Simulation summary

When the (001) Ru₅PdGa₆ surface (No. 71) (film thickness 6.4 Å) is calculated with HSE06 (remark: doubtful: it includes the strain energy of another functional's geometry), the surface energy is 2.05 J/m2.
We ran PBEsol on Cu₃NiTeSe₃ (No. 160) and found that its bulk modulus is 31 GPa.
When Fe_Pt in K₃PtH₅ (No. 127) (1/4 substitution) is calculated with TASK, the net spin moment of the cell is 2 μB and the largest spin moment on one atom is 2.141 μB.
When the (110) Sc₄ZrZn surface (No. 123) (film thickness 6.8 Å) is calculated with r2SCAN, the density of states within about 0.2 eV of the Fermi level is 1.823 states/eV per atom.
We ran PBEsol on the (001) ZrVSe₄ surface (No. 4) (film thickness 13.1 Å) and found that its surface energy is 0.92 J/m2.
We ran r2SCAN on Cu₄InSb (No. 216) and found that its formation energy is 0.09 eV/atom.
When a neutral Al vacancy in MgLaCoAl2 (P4/mmm) (30-atom cell) is calculated with r2SCAN, the mean outward shift of the defect site's first shell of neighbours is -0.004 Å and the largest shift of a host atom is 0.186 Å.
When ordered CsRb₀.₅KLi₀.₅Bi (No. 160) is calculated with r2SCAN, the bulk modulus is 11 GPa.
We ran PBEsol on neutral v_Ti (15-fold site) in Ti₆Ni₇ (No. 166) (calculated in a cell of 52 atoms) and found that its density of states within about 0.4 eV of the Fermi level is 1.114 states/eV per atom.
We ran HSE06 on VCr4Al (F-43m) and found that its density of states within about 0.4 eV of the Fermi level is 0.330 states/eV per atom.
We ran r2SCAN+rVV10 on V substituting for Mo in β-MoB2 (R-3m) (1 in 8) and found that its density of states within about 0.4 eV of the Fermi level is 0.301 states/eV per atom.
We ran r2SCAN on SrCo2Sb2 (I4/mmm) and found that its net magnetic moment is 0.38 μB/atom.
We ran r2SCAN+SOC on neutral v_Ge (site 1 of 2) in ordered Y₄Ge₂.₅Sn₀.₅ (No. 82) (calculated in a cell of 28 atoms) and found that its density of states within about 0.4 eV of the Fermi level is 0.575 states/eV per atom.
We ran LDA on a neutral Se-on-Ag antisite in Ag4SnSe5 (I4/m) (40-atom cell) and found that its density of states within about 0.4 eV of the Fermi level is 0.435 states/eV per atom.
When cubic lanthana is calculated with PBEsol, the formation energy is -3.46 eV/atom. As measured, La2O3 (A-type, P-3m1) has a formation enthalpy of -1793.7 kJ/mol (298 K).
When neutral Oᵢ in Sr₈BiSb₅ (No. 82) (calculated in a cell of 28 atoms) is calculated with HSE12s, the density of states within about 0.4 eV of the Fermi level is 0.491 states/eV per atom.